Calculated properties

r²SCAN gives SiO₂/HfO₂ (amorphous, oxide dipole layer with Sr/In = 75/25) (remark: a learned potential made the glass) an increase in stack thickness of 2.46 Å and an energy per cation relative to the crystalline oxide of -0.773 eV.